DFT results

At the hybrid DFT (HSE06) level, N(O)–Ga(Hf) in HZO (Pc, #7) (an ordered alloy, in its lowest form at each charge) (remark: the supercell may bias an open shell's anisotropy; its two charges lie on unlike sites or axes; not checked against measurements) shows a CTL (+2/+1) referenced to the valence band edge, cell volume changed hydrostatically by -1.5% of 2.016 eV, a CTL (+2/+1) referenced to the valence band edge, cell volume changed hydrostatically by +1.5% of 2.023 eV, an ε(+2/+1) − E_VBM at -2% biaxial (001) strain of 2.028 eV, an ε(+2/+1) − E_VBM at +2% biaxial (001) strain of 1.997 eV, an ε(+2/+1) − E_VBM under [100] uniaxial stress at -1% strain of 1.959 eV and an ε(+2/+1) − E_VBM under [100] uniaxial stress at +1% strain of 2.079 eV.
According to r²SCAN on rescaled PBEsol geometries, a free-standing (101̄0) slab, 2.98 nm thick, of cobalt (P6₃/mmc, #194) (28 atomic layers, both faces Co-terminated and cut 0.71 Å above the next layer, 300 K, current along [0001]) (remark: not checked against measurements; a lower magnetic state may have been missed) has a width-normalised ballistic conductance for a chemical potential shift of -0.2 eV of 41.0 G₀/nm, a width-normalised ballistic conductance for a chemical potential shift of -0.1 eV of 41.8 G₀/nm, a width-normalised ballistic conductance for a chemical potential shift of +0.1 eV of 44.4 G₀/nm and a width-normalised ballistic conductance for a chemical potential shift of +0.2 eV of 45.8 G₀/nm.
At the DFT (r2SCAN) level, an O atom (bonded to 2 Ga and 1 Zn; 3.19 Å from the defect) at an O vacancy (charge 0; the missing O was bonded to 2 Ga and 1 Zn; nearest metals Ga at 1.6 Å, Zn at 1.8 Å, Ga at 2.3 Å, Ga at 2.5 Å and Zn at 3.4 Å) in amorphous gallium-zinc oxide (2:1 Ga:Zn) (remark: not checked against measurements; a learned potential made the glass; with the core hole its sign may differ) shows an initial-state O 1s core-level shift (CLS) from the mean O binding energy in the defect-free film of -0.03 eV and an initial-state O 1s core-level binding energy shift relative to the same atom in the defect-free structure of 0.21 eV.
At the HISS level, interstitial oxygen near the interface between Si₂N₂O and Si(001) (0.6 Å into the Si from interface 2, bonded to 2 Si at charge 0, bonded to 2 Si at charge -2) (remark: one site in one model; one charge is only metastable; its rebonding leaves an atom further out short of a bond; the defect moves or rebonds away from this site; the same calculation in HSE06 missed its lab check) shows a defect level (0/-2) above EV of silicon of 2.37 eV.